vdW-DF3-opt2 run on tetragonal LaFeCoB2 in I-4m2, neutral La vacancy (V_La), 25-atom cell finished: mean density of states in a window of roughly ±0.4 eV centred on EF = 0.646 states/eV per atom
HSE06 run on cubic Al12Si(001) in Im-3, 7.6 Å film finished: work function Φ = 4.14 eV
r2SCAN run on tetragonal V3Rh2Pt(110) in P4/mmm, 3.8 Å film finished: computed bandgap = 0.00 eV
HSE06 run on hexagonal TiIrGe in P-6m2 finished: mean density of states in a window of roughly ±0.4 eV centred on EF = 0.515 states/eV per atom, Hill-averaged shear modulus GH = 88.64 GPa, E_Hill = 234.4 GPa, elastic stiffness c11 = 408.1 GPa, elastic stiffness c12 = 241.9 GPa, elastic stiffness c13 = 82.93 GPa
r2SCAN+SOC run on tetragonal La3Ti2N6(101) in I4/mmm, 3.9 Å film finished: mean density of states in a window of roughly ±0.2 eV centred on EF = 0.629 states/eV per atom
HSE06 run on Ru3PtGeSi3, slab cut parallel to the (110) plane, about 11 Å thick finished: computed bandgap = 0.00 eV
PBEsol run on CaZnAs in C2/m finished: volume = 22.0 Å^3/atom
r2SCAN run on tetragonal CrPd12Bi3 in P4/mmm, neutral Pd antisite on the Bi site (Pd_Bi) (site 2 of 2), 32-atom cell finished: mean density of states in a window of roughly ±0.4 eV centred on EF = 0.757 states/eV per atom, spin polarisation near the Fermi level = 26.69 %, total spin magnetic moment of the cell = 7.108 Bohr magnetons, max. atomic spin moment ms = 3.594 Bohr magnetons